DFT results

Task: estimate the r2SCAN meta-GGA result for Re on Al's site in CuAu-ordered GaAlAs2 (P-4m2) (an ordered alloy) (remark: the spin is unsure).
Answer: unpaired electrons (charge +2) 2, unpaired electrons (charge +1) 1, unpaired electrons (charge 0) 0.0, unpaired electrons (charge -1) 1, local moment on the Re atom (charge +2, in its PAW sphere) 1.44 μB and local moment on the Re atom (charge +1, in its PAW sphere) 0.78 μB

Q: What does r2SCAN meta-GGA give for tungsten at the gallium position (W_Ga) in Ga7AlAs8 (#216) (ordered alloy, Wyckoff position 4a, coordinated by 4 As at an average distance of 2.46 Å) (remark: the spin is unsure)?
A: The unpaired electrons (charge +1) is 2, the unpaired electrons (charge -1) is 0.0 and the local moment on the W atom (charge +1, in its PAW sphere) is 1.56 μB.

Q: What does r2SCAN meta-GGA give for iridium at the aluminum position (Ir_Al) in Al7BN8 (#8) (atomically ordered alloy, substitution at the 4b Wyckoff site, 4 neighbouring N atoms, average site–N distance 1.90 Å) (remark: the spin is unsure)?
A: The unpaired electrons (charge +3) is 1, the unpaired electrons (charge +2) is 0.0, the unpaired electrons (charge +1) is 1, the unpaired electrons (charge -1) is 1, the unpaired electrons (charge -2) is 0.0 and the unpaired electrons (charge -3) is 1.

Q: What does r2SCAN meta-GGA give for platinum in an interstitial position (Pt_i) in HfZrO4 (#4) (alloy with an ordered atomic arrangement) (remark: the spin is unsure; a lower state may be missing)?
A: The unpaired electrons (charge +4) is 0.0, the unpaired electrons (charge +2) is 0.0, the unpaired electrons (charge 0) is 0.0 and the unpaired electrons (charge -4) is 0.0.

Task: estimate the r2SCAN+rVV10 result for rhodium at the germanium position (Rh_Ge) in Ge4SeS3 (#2) (ordered alloy, host site 2i (neighbors: 2 × S, 1 × Se, ⟨d⟩ = 2.48 Å)) (remark: the spin is unsure).
Answer: unpaired electrons (charge -2) 1 and local moment on the Rh atom (charge -2, in its PAW sphere) 0.31 μB

Task: estimate the r2SCAN meta-GGA result for selenium at the oxygen position (Se_O) in Zn2SnO4 (#91) (site 8d, coordination Zn ×3, Sn ×1, d_avg = 2.04 Å).
Answer: unpaired electrons (charge +4) 0.0, unpaired electrons (charge +2) 0.0, unpaired electrons (charge +1) 1, unpaired electrons (charge 0) 0.0 and local moment on the Se atom (charge +1, in its PAW sphere) 0.38 μB

Q: What does r2SCAN meta-GGA give for cobalt in an interstitial position (Co_i) in Si2CN4 (#41) (remark: a lower state may be missing)?
A: The unpaired electrons (charge +2) is 3, the unpaired electrons (charge +1) is 2, the unpaired electrons (charge 0) is 1, the unpaired electrons (charge -2) is 1, the unpaired electrons (charge -3) is 0.0 and the local moment on the Co atom (charge +2, in its PAW sphere) is 2.54 μB.

Q: What does r2SCAN+rVV10 give for platinum at the arsenic position (Pt_As) in monoclinic As2Se3 (#14) (Wyckoff position 4e, coordinated by 3 Se at 2.42 Å on average) (remark: the spin is unsure)?
A: The unpaired electrons (charge +1) is 0.0, the unpaired electrons (charge 0) is 1, the unpaired electrons (charge -1) is 0.0, the unpaired electrons (charge -3) is 0.0 and the local moment on the Pt atom (charge 0, in its PAW sphere) is 0.33 μB.

Task: estimate the r2SCAN meta-GGA result for sodium at the aluminum position (Na_Al) in InAlP2 (#115).
Answer: unpaired electrons (charge -1) 1 and unpaired electrons (charge -2) 0.0

Q: What does r2SCAN+rVV10 give for gold at the magnesium position (Au_Mg) in MgZnSe2 (#115) (alloy with an ordered atomic arrangement)?
A: The unpaired electrons (charge 0) is 1 and the unpaired electrons (charge -1) is 0.0.